Calculated properties

a bilayer of GaSe-type GaInTe2 (Te-Ga-In-Te from the bottom) in AbbA BccB stacking (site letters run upward through the stack, cations lowercase and anions uppercase) was studied in r2SCAN+rVV10 (remark: not checked against measurements), where its valence band edge Ev relative to the upper vacuum level (at fractional position 0.12 along the line from Γ to K) equals -5.352 eV, its fraction of the VBM state localized on layer 1 from the bottom equals 41 %, its fraction of the VBM state localized on layer 2 from the bottom equals 59 %, its CBM energy at the M point referenced to the top-surface vacuum level equals -4.138 eV, its contribution of layer 1 from the bottom to the conduction band minimum equals 96 % and its contribution of layer 2 from the bottom to the conduction band minimum equals 4 %. monolayer GaSe-type AlS on a polar monolayer of α-In2Se3-type Ga2S3 (1×1 on 1×1 cells, the polar layer strained to fit, the polar layer's dipole towards GaSe-type AlS, which lies on its fourfold side) was studied in optB86b-vdW (remark: not checked against measurements), where its valence band edge referenced to the upper vacuum level equals -5.371 eV and its CBM energy referenced to the top-surface vacuum level equals -4.286 eV. Within optB86b-vdW, the SMoSe/SeMoS bilayer of Janus MoSSe in the AbA BcB configuration (P⊥ = 8 GPa, sites bottom → top, anions uppercase) (remark: not checked against measurements) is found to have a valence band edge referenced to the upper vacuum level of -5.703 eV and a CBM energy referenced to the top-surface vacuum level of -4.786 eV. a bilayer of BiTeBr (Te-Bi-Br from the bottom) in AbC AcB stacking (sites lettered from the bottom, anions in capitals) was studied in r2SCAN+rVV10 (remark: not checked against measurements), where its valence band edge Ev relative to the upper vacuum level (at fractional position 0.24 along the line from Γ to K) equals -6.755 eV, its fraction of the VBM state localized on layer 1 from the bottom equals 4 %, its fraction of the VBM state localized on layer 2 from the bottom equals 96 %, its energy of the conduction band bottom at the zone centre with the top-side vacuum level set to zero equals -5.546 eV, its contribution of layer 1 from the bottom to the conduction band minimum equals 94 % and its contribution of layer 2 from the bottom to the conduction band minimum equals 6 %.